DFT results

When PbZn3S4 [P-43m] is calculated with AM05+U, the electron effective mass m* is 0.34 m_0.